Computed values

[PBEsol] NbFe4Pd in F-43m, neutral Nb-on-Pd antisite, 24-atom cell, from the pure elements: defect formation energy = -0.35 eV
[HSE06] TiZrI4, neutral I-site vacancy (V_I) (site 2 of 4) in a sheet, 36-atom cell, from the pure elements: defect formation energy = 1.75 eV
[PET-OMat-S (machine-learned potential)] SrNi2Al9 in P6/mmm, neutral Al vacancy (10-fold site), 24-atom cell, from the pure elements: defect formation energy = 1.08 eV
[PBEsol] tetragonal IrRb2CsO4 in I-4m2, neutral O-site vacancy (V_O), 32-atom cell, from the pure elements (remark: doubtful): defect formation energy = 2.01 eV
[r²SCAN] rhombohedral TaFeMg2O6 in R3, neutral Ta-on-Fe antisite (Ta_Fe), 40-atom cell, from the pure elements (remark: not the ground state; doubtful): defect formation energy = -3.24 eV
[AM05] SnSi13 in Imm2, neutral Sn interstitial, 28-atom cell, Si-rich (remark: doubtful: it includes the strain energy of another functional's geometry): defect formation energy = 2.29 eV
[BEEF-vdW] monoclinic Re2Mo2S7Se in Pm, neutral S-site vacancy (V_S) (site 1 of 7), 24-atom cell, from the pure elements (remark: doubtful: it includes the strain energy of another functional's geometry): defect formation energy = 1.24 eV
[r²SCAN] orthorhombic Cr2CaB6 in Immm, neutral Cr-site vacancy (V_Cr), 27-atom cell, from the pure elements: defect formation energy = 2.84 eV
[HSE06] Mg5Sc4 in I4/mmm, neutral Mg vacancy (next to 6 Mg and 6 Sc), 27-atom cell, Sc-rich (remark: doubtful: it includes the strain energy of another functional's geometry): defect formation energy = 1.36 eV
[MACE-MPA-0 (machine-learned potential)] tetragonal CuBa2O4 in I4/mmm, neutral O-site vacancy (V_O) (next to 1 Cu), 35-atom cell, from the pure elements: defect formation energy = 0.93 eV
[r²SCAN] trigonal Ga6P4AsSb in P3m1, neutral P-site vacancy (V_P) (site 4 of 4), 36-atom cell, from the pure elements: defect formation energy = 3.82 eV
[PBEsol] trigonal Ga2MnMo3C2 in P3m1, neutral interstitial N atom (N_i), 32-atom cell, from the pure elements: defect formation energy = 0.65 eV
[PBEsol] orthorhombic NiPt6Mg5 in Immm, neutral Mg-site vacancy (V_Mg) (site 3 of 3), 36-atom cell, from the pure elements: defect formation energy = 2.76 eV
[r²SCAN] orthorhombic Al4CuAg2 in Imm2, neutral Ag-site vacancy (V_Ag) (next to 2 Ag, 9 Al and 1 Cu), 35-atom cell, from the pure elements: defect formation energy = 0.47 eV
[PBEsol] Hf3ZrC2N2 in C2/m, neutral Hf vacancy (next to 2 C and 4 N), 32-atom cell, from the pure elements: defect formation energy = 4.97 eV
[PBEsol] tetragonal AgAu4Ba2Si3 in P-4m2, neutral Ba-site vacancy (V_Ba), 30-atom cell, from the pure elements: defect formation energy = 3.65 eV
[r²SCAN] monoclinic Ag3Te in C2/m, neutral Ag-site vacancy (V_Ag) (site 2 of 3), 32-atom cell, Te-rich (remark: doubtful: it includes the strain energy of another functional's geometry): defect formation energy = -0.54 eV
[LDA] tetragonal SnAl4Au3Y2 in P-4m2, neutral Al-on-Y antisite (Al_Y), 40-atom cell, from the pure elements (remark: doubtful: it includes the strain energy of another functional's geometry): defect formation energy = 3.53 eV
[optB86b-vdW] cubic Nb9Ta7 in Pm-3m, neutral Ta-site vacancy (V_Ta) (site 2 of 3), 32-atom cell, Nb-rich (remark: doubtful: it includes the strain energy of another functional's geometry): defect formation energy = 2.61 eV
[PBEsol] tetragonal CuSrF4 in I4/mcm, neutral Sr-site vacancy (V_Sr), 24-atom cell, from the pure elements: defect formation energy = 10.48 eV
[PBEsol] trigonal Zn2HgMgTe4 in P3m1, neutral Te-site vacancy (V_Te) (next to 3 Hg and 1 Zn), 32-atom cell, from the pure elements: defect formation energy = 1.79 eV
[vdW-DF3-opt2] orthorhombic HfGeSi2O8 in Immm, neutral Si-on-Hf antisite (Si_Hf), 48-atom cell, from the pure elements (remark: doubtful: it includes the strain energy of another functional's geometry): defect formation energy = 1.58 eV
[MACE-MPA-0 (machine-learned potential)] trigonal CuRh2 in P-3m1, neutral Rh-site vacancy (V_Rh), 27-atom cell, Rh-rich: defect formation energy = 1.46 eV
[HSE06] MgV2ZrO6 in R3, neutral F interstitial, 40-atom cell, from the pure elements (remark: doubtful: it includes the strain energy of another functional's geometry): defect formation energy = -0.70 eV